Simulation summary

With PBE, we obtain for hexagonal MnSe in P6₃/mmc, hexagonal a max. atomic spin moment m_s of 3.938 μB.